According to optB88-vdW//rev-vdW-DF2, NH3 adsorbed on Ir(100) (1.19 nm² cell) (remark: at best metastable in rev-vdW-DF2; a forced packing, past saturation) has an average adsorption energy per adsorbate at a coverage of 8.4 nm⁻² (negative if bound) of -0.51 eV.